First-principles data

Compound, Functional, Result, lab value
L12 Pd₃Pb, B3LYP, a-axis length 4.156 Å, "a = 4.021 Å (Cu3Au type, alloy in Pd3Pb + Pd3Pb2 two-phase field, X-ray diffraction)"
monoclinic CaSi₂O₅, rVV10, computed min. direct gap 4.86 eV, -